Task: estimate the GFN1-xTB (tight binding) result for tetragonal TiSi₅N₈ (I4̄, tetragonal) (under an applied pressure of 3 GPa).
Answer: mean electron effective mass 3.77 m_e

Task: estimate the r2SCAN result for Hf3TiO8 (Amm2).
Answer: mean electron effective mass 2.59 m_e

Q: What does PBEsol+D3(BJ) give for rhombohedral InGaS₃ (R3c, rhombohedral) (remark: doubtful: the gap is so narrow that the bands may be inverted)?
A: The mean electron effective mass is 0.06 m_e.

Task: estimate the r2SCAN result for rhombohedral InBiC₃N₆ (R3c, rhombohedral).
Answer: mean electron effective mass 1.37 m_e

Q: What does PBE give for monoclinic ScCu₂AlO₄ (C2/m, monoclinic)?
A: The mean electron effective mass is 0.69 m_e.

Q: What does LDA give for w-BN (P6₃mc, hexagonal) (+0.75% (0001) biaxial strain)?
A: The mean electron effective mass is 0.42 m_e.

Task: estimate the r2SCAN+rVV10 result for LiYPCl (R3m).
Answer: mean electron effective mass 0.79 m_e

Q: What does GFN1-xTB (tight binding) give for WMo3S8 (Imm2) (-0.5% biaxial strain in the (010) plane) (remark: doubtful: it relaxed to a cell whose proportions differ from the given one's by over 8%)?
A: The mean electron effective mass is 0.86 m_e.

Task: estimate the r2SCAN result for tetragonal Sr₂ZrTiO₆ (P4/mmm, tetragonal).
Answer: mean electron effective mass 0.65 m_e

Task: estimate the rev-vdW-DF2 result for rhombohedral Si₃GeO₈ (R3̄, rhombohedral) (-1.5% (0001) biaxial strain).
Answer: mean electron effective mass 0.38 m_e

Q: What does PBE give for rhombohedral ScYBiAlO₆ (R3, rhombohedral)?
A: The mean electron effective mass is 1.46 m_e.

Q: What does PBEsol give for rhombohedral Ga₄Al₃As₇ (R3m, rhombohedral)?
A: The mean electron effective mass is 0.06 m_e.

Task: estimate the PBE result for trigonal GeZr₂O₆ (P3̄m1, trigonal).
Answer: mean electron effective mass 1.10 m_e

Q: What does r2SCAN give for rhombohedral AlBN₂ (R3m, rhombohedral) (+1% (0001) biaxial strain)?
A: The mean electron effective mass is 0.42 m_e.

Q: What does WC give for cubic Ba₂ZrPbO₆ (Fm3̄m, cubic) (+1.5% (111) biaxial strain)?
A: The mean electron effective mass is 0.37 m_e.

Task: estimate the r2SCAN result for trigonal Pb₃HfZr₂O₉ (P3m1, trigonal).
Answer: mean electron effective mass 0.36 m_e

Task: estimate the revPBE result for orthorhombic TlBiI₄ (Cmmm, orthorhombic).
Answer: mean electron effective mass 0.30 m_e

Task: estimate the PBEsol result for trigonal MgIn₂HfO₆ (P3̄m1, trigonal).
Answer: mean electron effective mass 0.29 m_e

Task: estimate the LDA result for rhombohedral Mg₆HgTe₇ (R3m, rhombohedral) (with the lattice vectors of Cd₆HgTe₇).
Answer: mean electron effective mass 0.12 m_e

Task: estimate the PBE result for Rh2O3(II)-type In₂O₃ (+1.5% (001) biaxial strain).
Answer: mean electron effective mass 0.11 m_e
Measurements on unstrained In2O3 (Ia-3) find an electron mass of 0.3 m_e (density-of-states).

Task: estimate the MS2 result for orthorhombic PbSrZr₂O₆ (Cmmm, orthorhombic) (remark: doubtful).
Answer: mean electron effective mass 0.87 m_e

Q: What does PBEsol+D3(BJ) give for AsAlO3 (R3m) (at 4.5 GPa)?
A: The mean electron effective mass is 0.63 m_e.

Q: What does GLLB-SC give for tetragonal AlPO₄ (I4̄, tetragonal)?
A: The mean electron effective mass is 0.61 m_e.

Task: estimate the PBE result for trigonal Li₂BiAsSnS₆ (P3, trigonal).
Answer: mean electron effective mass 0.40 m_e

Q: What does r2SCAN+rVV10 give for hexagonal InGaSSe (P6̄m2, hexagonal)?
A: The mean electron effective mass is 0.17 m_e.

Task: estimate the PBE+U result for tetragonal KYSi₂O₆ (I4̄2m, tetragonal).
Answer: mean electron effective mass 0.48 m_e

Task: estimate the PBEsol result for PbMgZr2O6 (P4/mmm).
Answer: mean electron effective mass 0.34 m_e

Task: estimate the rev-vdW-DF2 result for tetragonal BaSrHf₂O₆ (P4/mmm, tetragonal).
Answer: mean electron effective mass 0.48 m_e

Task: estimate the PBEsol result for orthorhombic Sn₂S₃Se (Ima2, orthorhombic).
Answer: mean electron effective mass 0.36 m_e

Q: What does PBE give for Zn4Se2STe (Pm) (+1.5% biaxial strain in the (010) plane)?
A: The mean electron effective mass is 0.11 m_e.

Q: What does PBE give for orthorhombic KBiHf₂O₆ (Amm2, orthorhombic) (+2.4% (001) biaxial strain, out-of-plane dimension fixed) (remark: doubtful)?
A: The mean electron effective mass is 1.19 m_e.

Task: estimate the PBE result for 21R-SiC (under uniaxial strain of +4.5% in the [11̄00] direction).
Answer: mean electron effective mass 0.40 m_e
In the lab, unstrained SiC (α, P63mc) shows an electron mass of 0.6 m_e (averaged effective mass).